Computed values

[r2SCAN] W3Ge in C2/m, no. 12, no spin: volume = 16 Å³ per atom
[r2SCAN] FeHgO3 in R-3c, no. 167: volume = 11 Å³ per atom
[r2SCAN+U] GaCoGeO5 in P-1, no. 2: volume = 10 Å³ per atom
[r2SCAN+rVV10] TiMo6Te6 in C2/m: volume = 25 Å³ per atom